[DFT (r2SCAN)] ordered Ge3.5Si1.5C3 [No. 8]: formation energy = 0.53 eV per atom